model native oxide of Mo: a-MoO₃, 4.1 OH nm⁻², reaction Ru(tmm)(CO)3 → Ru(tmm)(CO)2* + CO (Ru(tmm)(CO)3 = tricarbonyl(trimethylenemethane)ruthenium) at a full inhibitor layer of acetic acid (bound by AcOH + OH* → C2H3O2* + H2O; 4.1 per nm²), 1.46 nm² surface unit cell by HSE06-D3(BJ)//r2SCAN+rVV10 (remark: not checked against measurements; from a constrained structure, not a true saddle; one patch of a glass that a learned potential made; the reference layer relaxed to a lower form) → shift of the transition-state energy by the inhibitor (inhibited less uninhibited surface, each at its best site) 0.09 eV
α-cristobalite SiO2(101) with 4.9 OCH3 per nm², reaction MoCl5 → MoCl4* + Cl* (opening one of the surface's Si-O bonds), 1.63 nm² cell by r2SCAN+rVV10 → Mo-O distance at the transition state (a bond that the reaction forms) 2.12 Å, Cl-Si distance at the transition state (a bond that the reaction forms) 2.17 Å, Mo-Cl distance at the transition state (a bond that the reaction breaks) 2.70 Å, O-Si distance at the transition state (a bond that the reaction breaks) 2.31 Å, lower bound on the transition state's imaginary frequency 128 cm-1
amorphous HfO₂ surface bearing 6.7 OH groups per nm², reaction HfCl4 → HfCl3* + Cl* at a full inhibitor layer of dichlorodimethylsilane (bound by SiMe2Cl2 + H* → SiC2H6Cl* + HCl; 3.3 per nm²), 1.19 nm² surface unit cell by rev-vdW-DF2//r2SCAN+rVV10 (remark: not checked against measurements; an unconfirmed saddle; one patch of a glass that a learned potential made) → transition-state energy (relative to the separated reactants) 1.58 eV, activation barrier (from the adsorbed state) 2.15 eV, shift of the transition-state energy by the inhibitor (inhibited less uninhibited surface, each at its best site) 3.34 eV
Ru(0001) (clean surface), reaction C3H8ClSi* → CH2* + C2H6ClSi* at a full inhibitor layer of chlorotrimethylsilane (bound by SiMe3Cl → SiC3H8Cl* + ½ H2; 2.5 per nm²), 1.57 nm² surface unit cell by r2SCAN+rVV10 (remark: this method missed its lab check on layers' densities and losses; some of the layer's molecules broke further as it was packed) → activation barrier 0.03 eV
tungsten (110) surface with an ordered (2×1) oxygen adlayer in three-fold hollows at half-monolayer coverage, bis(ethylcyclopentadienyl)ruthenium adsorbed on a full inhibitor layer of (dimethylamino)trimethylsilane (bound by SiMe3(NMe2) → SiC3H9* + C2H6N*; 1.2 per nm²), 1.70 nm² surface unit cell, gas-phase pressure of 10 Pa by transition-state theory on r2SCAN+rVV10 (remark: not checked against measurements; with estimated vibrations) → log10 of the equilibrium fractional coverage by the intact molecule, ignoring reactions (250 °C) -4.7
Cu(111) (clean surface), tris(dimethylamino)silane adsorbed on a full inhibitor layer of butanethiol (bound by BuSH → C4H9S* + ½ H2; 6.1 per nm²), less one molecule per cell,, 1.48 nm² surface unit cell by r2SCAN+rVV10 → shortest distance from the molecule's H to an inhibitor's H 2.25 Å, height of the precursor's Si above the undisturbed layer's top heavy atom 2.6 Å, net Bader charge of the adsorbed molecule 0.01 e
Si₀.₅Ge₀.₅(100)-2×1 surface with one chlorine atom bonded to each end of every dimer, reaction PH2(tBu) → PH(tBu)* + H* (PH2(tBu) = (tert-butyl)phosphine), 1.22 nm² surface unit cell, gas-phase pressure of 10 Pa by transition-state theory on optB88-vdW//r2SCAN+rVV10 (remark: r2SCAN+rVV10 missed its lab check on sticking probabilities; a lower, reacted state exists; one random arrangement of the alloy; with estimated vibrations) → log10 of the rate constant of the reaction from the adsorbed state in s⁻¹ (250 °C) 3.3
amorphous Si3N4 with 4.3 NH2 and 4.3 NH per nm², tricarbonyl(trimethylenemethane)ruthenium adsorbed on a full inhibitor layer of octylphosphonic acid (bound by OctPO3H2 + NH2* → PC8H18O3* + NH3; 4.3 per nm²), less one molecule per cell,, 1.16 nm² cell, gas at 10 Pa by transition-state theory on r2SCAN+rVV10 (remark: not checked against measurements; energies may be too low, as the slab itself rearranged; one patch of a glass that a learned potential made; the reference layer relaxed to a lower form; the slab has a lower form; with estimated vibrations) → log10 of the equilibrium fractional coverage by the intact molecule, ignoring reactions (250 °C) -7.7
Si(100)-(2×1), with one NH2 and one H on each dimer, and every NH2 on the same side of the row, reaction N-H* + MoO2Cl2 → N-MoOCl2(OH)*, 1.18 nm² cell, gas at 10 Pa by transition-state theory on HSE06-D3(BJ)//r2SCAN+rVV10 (remark: r2SCAN+rVV10 missed its lab check on sticking probabilities; a spin crossing wasn't calculated; other bonds change too; the saddle may be that of another motion) → log10 of the rate constant of the reaction from the adsorbed state in s⁻¹ (250 °C) 7.0
amorphous Al2O3 with 7.2 OH per nm², reaction [C2H5S2]* + MoCl5 → Cl* + [C2H5S2]MoCl4 at a full inhibitor layer of 1,2-ethanedithiol (bound by ethanedithiol + OH* → C2H5S2* + H2O; 2.7 per nm²), 1.11 nm² cell, gas at 10 Pa by transition-state theory on r2SCAN+rVV10 (remark: not checked against measurements; an unconfirmed saddle; one patch of a glass that a learned potential made; the slab has a lower form; with estimated vibrations) → Arrhenius activation energy of the reaction from the adsorbed state (400 °C) 0.30 eV, log10 of the rate constant of the reaction from the adsorbed state in s⁻¹ (400 °C) 11.0, log10 of the reverse rate constant in s⁻¹ (400 °C) 7.8, log10 of the reaction probability per collision (400 °C) 0.0
4H-SiC(0001):H (one Si–H bond per topmost Si), reaction Si-H* + Hf(MeCp)2Me(OMe) → Si-Hf(MeCp)2(OMe)* + CH4 (Hf(MeCp)2Me(OMe) = methoxo(methyl)bis(methylcyclopentadienyl)hafnium), 0.98 nm² surface unit cell, gas-phase pressure of 10 Pa by transition-state theory on HSE06-D3(BJ)//r2SCAN+rVV10 (remark: r2SCAN+rVV10 missed its lab check on sticking probabilities; a lower path may exist; on the hexagonally stacked one of this polytype's two terraces) → Arrhenius activation energy of the reaction from the adsorbed state (250 °C) 2.43 eV, log10 of the rate constant of the reaction from the adsorbed state in s⁻¹ (250 °C) -11.7, log10 of the reverse rate constant in s⁻¹ (250 °C) -5.4, log10 of the reaction probability per collision (250 °C) -22.8
clean (100) surface of TiN, reaction [C6H6N]* + TiI4 → I* + [C6H6N]TiI3* at a full inhibitor layer of aniline (bound by aniline → C6H6N* + ½ H2; 4.5 per nm²), 1.78 nm² surface unit cell, gas-phase pressure of 10 Pa by transition-state theory on r2SCAN+rVV10 (remark: not checked against measurements; a higher saddle may lie on the way; from a constrained structure, not a true saddle; with estimated vibrations) → Arrhenius activation energy of the reaction from the adsorbed state (400 °C) 2.14 eV, log10 of the prefactor of the reaction from the adsorbed state in s⁻¹ (400 °C) 12.3, log10 of the rate constant of the reaction from the adsorbed state in s⁻¹ (400 °C) -3.7, log10 of the forward rate per site in s⁻¹, ignoring the reverse reaction (400 °C) -14.3
wurtzite CoO(0001) with 5.7 bridging OH per nm² (a model of cobalt's native oxide), carrying the product of Ru(dmbd)(CO)3 → Ru(dmbd)(CO)2* + CO, reaction Ru(dmbd)(CO)2* + H2 → RuH(CO)2(dmbd·H)*, 1.40 nm² cell, gas at 10 Pa by transition-state theory on optB88-vdW//r2SCAN+rVV10 (remark: not checked against measurements; this method nearly closes the oxide's gap) → log10 of the rate constant of the reaction from the adsorbed state in s⁻¹ (250 °C) -4.0
hydroxylated monoclinic ZrO₂ (-111) surface with a bridging OH density of 4.5 nm⁻², reaction O-H* + Ru(C6H6)(chd) → O-Ru(C6H6)(chd·H)* (Ru(C6H6)(chd) = (benzene)(1,3-cyclohexadiene)ruthenium), 1.33 nm² surface unit cell by r2SCAN+rVV10 (remark: this method missed its lab check on barriers; a lower path may exist; the saddle may be that of another motion) → activation barrier (from the adsorbed state) 1.16 eV, transition-state energy (relative to the separated reactants) 0.17 eV
disordered RuO2 layer on Ru(0001), with 3.8 OH per nm² (a model of ruthenium's native oxide), carrying the product of O-H* + MoOF4 → O-MoOF3* + HF, reaction MoOF3* + H2 → MoHOF2* + HF, 1.57 nm² surface unit cell by optB88-vdW//r2SCAN+rVV10 (remark: not checked against measurements; its electronic state is in doubt; one patch of a glass that a learned potential made) → activation barrier (from the adsorbed state) 1.60 eV, transition-state energy (relative to the separated reactants) 1.48 eV, reaction energy (from the separated reactants to the adsorbed products) 0.93 eV, reaction energy (from the separated reactants to the separated products) 1.20 eV, desorption energy of the gaseous product 0.27 eV
Mo(110) (clean surface), MoO2Cl2 adsorbed on a full inhibitor layer of benzoic acid (bound by PhCOOH → C7H5O2* + ½ H2; 2.0 per nm²), 1.54 nm² surface unit cell by transition-state theory on r2SCAN+rVV10 (remark: not checked against measurements; with estimated vibrations) → Arrhenius activation energy of molecular desorption (400 °C) 2.38 eV, log10 of the prefactor of molecular desorption in s⁻¹ (400 °C) 18.2, log10 of the rate constant of molecular desorption in s⁻¹ (250 °C) -4.8, log10 of the rate constant of molecular desorption in s⁻¹ (400 °C) 0.4, log10 of the rate constant of molecular desorption in s⁻¹ (550 °C) 3.6